Compound & Symmetry & Theory & Calculated band gap [eV] & measured \\
\hline
ε-Cu$_{15}$Si$_{4}$ & - & r2SCAN & 0.00 & - \\
trigonal lithium calcium aluminum fluoride & P$\bar{3}$1c, trigonal & PBE0 & 10.89 & optical gap 10.7 eV (optical absorption edge) \\
monoclinic HfMoSb$_{4}$ & Cm, monoclinic & HSE06+D3 & 0.00 & - \\
triclinic Bi$_{14}$MoO$_{24}$ & P1, triclinic & evGW0 & 4.23 & - \\
cubic Sc$_{2}$GeSe$_{4}$ & Fd$\bar{3}$m, cubic & r2SCANh & 1.37 & - \\
In5Se & C2/m & r2SCAN & 0.00 & - \\
CsGaO2 & Fd-3m & HSE06 & 4.83 & - \\
Rh16W7O42(SO6) & Fmmm & r2SCAN & 0.00 & - \\